First-principles data

## F-decorated O vacancy near the interface of amorphous Al$_2$O$_3$ on amorphous SiO$_2$, depth in a-Al$_2$O$_3$ = 2.6 Å, relative to interface 1
HSE06 results
remark: one site in one model; a nearby site is lower; a lower state of another sort isn't counted; a lower structure may be missing; not checked against measurements
binding energy relative to interstitial F 5.1 Å into amorphous Al$_2$O$_3$, bound positive, Fermi level at the amorphous Al$_2$O$_3$ valence band edge: 2.41 eV
energy to release F to an interstitial site 5.1 Å into amorphous Al$_2$O$_3$, Fermi level at mid-gap of amorphous Al$_2$O$_3$: 2.41 eV